Computed values

crystal & case & method & remark & result \\
\hline
interfacial Mo at coincident Cu(111)/Ru(0001) & area per solute 0.72 nm², surface cell ratio 13:12, relative rotation 16.1°, residual Ru strain -2.7% / -2.7% & DFT-PBEsol & the same calculation in r2SCAN missed its lab check; an idealized interface, with no sites tried inside the Ru; the conductor would break within itself first & change in Griffith work of interfacial separation per solute atom (Rice-Wang, negative if embrittling), solute on the ruthenium fracture surface 0.76 eV \\
interfacial Bi at coincident Mo(110)/Ru(0001) & area per solute 1.05 nm², surface cell ratio 15:16, relative rotation 24.7°, residual Ru strain 3% / 0.9% & DFT-PBEsol & the same calculation in r2SCAN missed its lab check; an idealized interface, with no sites tried inside the Ru & change in Griffith work of interfacial separation per solute atom (Rice-Wang, negative if embrittling), solute on the molybdenum fracture surface -3.15 eV \\